Simulation summary

At the r²SCAN level, orthorhombic sodium zirconium nitride NaZr<sub>2</sub>N<sub>3</sub> (space group Immm) shows a volume of 12.3 Å³/atom. At the r²SCAN level, cubic YCdTl<sub>2</sub> intermetallic (space group Fm-3m) shows a volume of 25.7 Å³/atom. At the r²SCAN level, PbGe2S3 (space group P21/c) shows an electronic permittivity of 10.21. According to HSE06, orthorhombic CaI<sub>2</sub>·H<sub>2</sub>O (space group Imm2) has a computed band gap of 4.21 eV. At the r2SCAN+rVV10 level, cubic ordered CsIn<sub>0.5</sub>Al<sub>0.5</sub>Cl<sub>3</sub> (space group Fm-3m) shows a volume of 29.9 Å³/atom. At the r²SCAN level, cubic LiRuIn<sub>2</sub> intermetallic (space group F-43m) (remark: the magnetic order is undecided) shows a net moment of 0.00 μB/atom. At the r²SCAN level, Li2AuP (space group F-43m) shows a computed band gap of 0.00 eV. At the r²SCAN level, ScSn2 (space group I41/amd) shows an energy of formation of -0.47 eV/atom. According to r²SCAN, hexagonal CaIn<sub>2</sub> intermetallic (space group P6<sub>3</sub>/mmc) has a phonon-limited resistivity at 300 K along the best direction of 26.11 μΩ cm, a ratio of the highest to the lowest resistivity by direction of 2.19, a phonon-limited resistivity at 77 K by Ziman's formula in r2SCAN of 6.16 μΩ cm, a rise of the phonon-limited resistivity with temperature at 300 K in r2SCAN of 0.349 % per K, a Drude lifetime of the electrons at 300 K in r2SCAN of 37.2 fs and a plasma energy in r2SCAN of 2.03 eV. According to r²SCAN, rhombohedral Cs<sub>3</sub>AuHg intermetallic (space group R3c) has an energy of formation of -0.21 eV/atom. According to r2SCAN, averaged at 300 K, rhombohedral silver magnesium indium bromide AgMgInBr<sub>6</sub> (space group R3) has a mean hole mass of 6.79 mₑ. At the r²SCAN level, trigonal Rb<sub>2</sub>OTe (space group P321) shows an energy of formation of -1.43 eV/atom. At the r²SCAN level, trigonal lithium thallium fluoride Li<sub>3</sub>TlF<sub>6</sub> (space group P-3c1) shows a static permittivity of 8.5. According to r2SCAN+rVV10, rhombohedral InTi<sub>2</sub>Si<sub>2</sub>N<sub>5</sub> (space group R-3m) has a net moment of 0.00 μB/atom. According to r²SCAN, rhombohedral LiSbN<sub>2</sub> (space group R-3m) has an energy of formation of -0.06 eV/atom. At the G0W0 with the Bethe-Salpeter equation (from r2SCAN) level, hexagonal sodium oxide Na<sub>2</sub>O<sub>2</sub> (space group P-62m) shows an energy of the lowest direct exciton by G0W0 and the Bethe-Salpeter equation of 3.87 eV and a computed binding energy of the exciton that the optical gap counts of 2.64 eV. At the r²SCAN level, orthorhombic lithium magnesium vanadium oxide LiMgVO<sub>4</sub> (space group Imma) shows a density of 3.48 g/cm³, an energy above competing phases of 8 meV/atom and a cohesive energy of 5.49 eV/atom. At the r²SCAN level, Heusler Pd<sub>2</sub>TiSn shows a net moment of 0.00 μB/atom. According to r2SCAN+rVV10, cubic thallium hafnium chloride Tl<sub>2</sub>HfCl<sub>6</sub> (space group Fm-3m) has a mean electron mass of 2.13 m_e. According to derived from perturbation theory for the dielectric response (r2SCAN), hexagonal potassium palladium telluride K<sub>6</sub>PdTe<sub>2</sub> (space group P-6) has a largest principal refractive index of 2.39 and a mean Born charge of Pd of -1.57 e. According to PBEsol, quasi-harmonic to first order, trigonal Li<sub>2</sub>LaSe<sub>2</sub>I (space group P-3m1) has a mean linear thermal expansion at 300 K by PBEsol of 32.9 10⁻⁶/K, a mean Grüneisen parameter at 300 K by PBEsol of 1.97 and a thermal pressure coefficient at 300 K by PBEsol of 3.08 MPa/K. According to PBEsol, rhombohedral (H<sub>3</sub>O)LiSO<sub>4</sub> (space group R3) has a net moment of 0.00 μB/atom. According to r2SCAN, from the optical spectrum, tetragonal Li<sub>2</sub>NiSn<sub>2</sub> intermetallic (space group I4<sub>1</sub>/amd) has a plasma energy of the free electrons of 5.47 eV. According to r2SCAN+rVV10, KPdTlP2 (space group Cmcm) has a volume of 24.7 Å³/atom.